First-principles data

Task: estimate the rev-vdW-DF2 result for CHCN* on Al/Ru-terminated RuAl(110).
Answer: net Bader charge on the adsorbate -1.35 e, work function change on adsorption (one adsorbate per 1.01 nm²) -0.09 eV and highest harmonic wavenumber of the adsorbate 2980 cm-1

Q: What does rev-vdW-DF2 give for the band of the N-H stretch of hydrogen-bonded NH bonded to two Si (one mode per cell) at the reacting site after the step Ru(chd)(CO)3 → Ru(chd)(CO)2* + CO (chd = 1,3-cyclohexadiene) on (0001) surface of β-Si3N4 bearing 6.0 NH2 and 6.0 NH per square nanometer (cell area 1.5 nm²) (remark: the product may have lower forms)?
A: The mean length of the stretching bonds is 1.023 Å.

Q: What does HSE06 give for Ir_In in cubic ordered In0.25Al0.75P (P-43m, cubic) (ordered alloy) (remark: spin-orbit coupling matters here, and is left out; less sure for a partly filled d or f shell; a charge may not be stable; the host's gap may be too narrow)?
A: The transition level above valence band (-1/-2) is 2.39 eV and the transition level below conduction band (-1/-2) is 0.01 eV.

Q: What does ωB97X-D3(BJ) give for the product complex of the gas-phase protolysis Ru(acac)2(CO)2 + HCl → Ru(acac)Cl(CO)2 + Hacac (singlet; Hacac: acetylacetone (enol), acac: acetylacetonate)?
A: The Ru-O distance (bond that the reaction breaks) is 2.16 Å, the Ru-O Mayer bond order (bond that the reaction breaks) is 0.19, the H-Cl distance (bond that the reaction breaks) is 4.32 Å, the H-Cl Mayer bond order (bond that the reaction breaks) is 0.00, the Ru-Cl distance (bond that the reaction forms) is 2.36 Å and the Ru-Cl Mayer bond order (bond that the reaction forms) is 0.94.

Q: What does LC-ωPBE-D3(BJ)/SMD//B3LYP-D4 give for the aqueous cleavage of the Si-Si bond of SiF3-SiF3 (a cluster model of silicon) by water (3 further explicit waters, in pure water, associative path) (remark: this method missed its lab check)?
A: The Gibbs energy of the reactant complex relative to the separated reactants (25 °C) is -4.2 kJ/mol, the Gibbs energy of the first transition state relative to the separated reactants (2 Si-O bonds form, 25 °C) is -1.4 kJ/mol, the Gibbs energy of the first intermediate relative to the separated reactants (adduct, 25 °C) is -31.7 kJ/mol, the Gibbs energy of the second transition state relative to the separated reactants (Si-O breaks and H transfer, 25 °C) is -11.2 kJ/mol, the Gibbs energy of the second intermediate relative to the separated reactants (adduct, 25 °C) is -28.2 kJ/mol and the Gibbs energy of the third transition state relative to the separated reactants (Si-Si breaks, 25 °C) is 39.4 kJ/mol.

Task: estimate the LAK with a full core hole on r²SCAN geometries result for an O atom (neighbours Ga at 1.90 Å (which has 5 O), Ga at 1.99 Å (5 O), In at 2.22 Å (6 O), In at 2.37 Å (6 O)) in amorphous 2:3:1 indium-gallium-zinc oxide (sample 2, generated by quenching, no defect introduced, smeared by 1 eV, energy axis anchored to the peak position measured for ZnO) (remark: not checked against measurements; a learned potential made the glass).
Answer: peak cross-section of the O K-edge absorption (1st of 3 peaks) 1.71 Mb, peak cross-section of the O K-edge absorption (2nd of 3 peaks) 0.66 Mb and peak cross-section of the O K-edge absorption (3rd of 3 peaks) 0.66 Mb

Task: estimate the ωB97M-V/SMD//B3LYP-D4 with no outer waters result for the aqueous conversion of [Ti(C4H4O6)(H2O)4]⁺ (octahedral, doublet, ligand bound by 1 alcohol O and 1 carboxyl O, protonated at alcohol O and carboxyl O) to [Ti(C4H4O6)(H2O)5]⁺ (pentagonal bipyramidal, doublet, ligand bound by 1 alcohol O and 1 carboxyl O, protonated at alcohol O and carboxyl O) (balanced by liquid water; ligand, in any protonation state: L-tartrate) (remark: not checked against measurements).
Answer: standard Gibbs energy change at 25 °C 22.7 kJ/mol

Task: estimate the PBEsol ΔSCF on r²SCAN+rVV10 geometries result for a C atom (bonded to 3 H and C; one of 4 alike) of intact adsorbed Si(OEt)4 on bare monoclinic ZrO2(-111) (coverage 0.75 per nm²) (remark: not checked against measurements).
Answer: core-level C 1s binding-energy shift (relative to C bonded to 3 H and C in gaseous Si(OEt)4) -0.23 eV